Simulation summary

We ran r²SCAN on trigonal Sr<sub>2</sub>TiVTe<sub>6</sub> (No. 164) (remark: doubtful: it includes the strain energy of another functional's geometry) and found that its ΔE<sub>f</sub> is -0.96 eV/atom.
We ran r²SCAN on InLiO (C2/m) (at 8 GPa) and found that its density of electronic states g(E) within roughly 0.4 eV on either side of the Fermi level is 0.123 states/eV per atom.
We ran r2SCAN+SOC on cubic ordered Sn<sub>0.375</sub>Si<sub>0.125</sub>Ge<sub>0.5</sub> (No. 215) (remark: doubtful) and found that its density of electronic states g(E) within roughly 0.2 eV on either side of the Fermi level is 0.012 states/eV per atom.
We ran rVV10 on trigonal GaGe<sub>2</sub>SbTe<sub>5</sub> (No. 156) ((0001) in-plane biaxial strain of +1.5%) (remark: doubtful) and found that its density of electronic states g(E) within roughly 0.2 eV on either side of the Fermi level is 0.286 states/eV per atom.
When rhombohedral InBe<sub>4</sub>Au<sub>3</sub> (No. 146) is calculated with r²SCAN, the ΔE<sub>f</sub> is 0.01 eV/atom.
When trigonal Mg<sub>4</sub>As<sub>2</sub>O<sub>9</sub> (No. 165) ((0001) in-plane biaxial strain of -3.6%) is calculated with HSE06+D3(BJ), the calculated energy gap is 5.29 eV.
When a 2D sheet of ZrSSe is calculated with PBE (remark: doubtful), the electron affinity χ is 5.58 eV.
When SrSe (Fm-3m) is measured, the smallest direct gap is 4.47 eV (NaCl structure, 2 K, at X). When rock-salt SrSe (Fm-3m) is calculated with HSE06@PBE, the calculated direct band gap is 3.725 eV.
When Ag2NiSi2O6 (Fdd2) is calculated with PBE+U, the ΔE<sub>f</sub> is -2.02 eV/atom.
When rhombohedral In<sub>2</sub>Ga<sub>5</sub>As<sub>7</sub> (No. 160) is calculated with LDA, the V/N is 23.8 Å³/atom.
We ran PBEsol on monoclinic Pb<sub>3</sub>Si<sub>3</sub>N<sub>8</sub> (No. 6) and found that its ρ is 6.996 g/cm³, its ⟨d<sub>NN</sub>⟩ is 1.850 Å, its lattice parameter a is 8.211 Å, its lattice parameter b is 3.180 Å, its c lattice constant is 8.402 Å and its β (conventional cell) is 117.7 deg.
When monoclinic Sn<sub>5</sub>Si<sub>6</sub> (No. 15) (external pressure of 4 GPa) is calculated with PBEsol, the V/N is 20.2 Å³/atom.